crystal & space group & system & theory & lowest optical phonon at the zone centre (negative if imaginary) [cm⁻¹] \\
\hline
hexagonal GaTe & P6$_3$/mmc, no. 194 & +2.4% uniaxial strain along [1-100] & rVV10 & 16.09 \\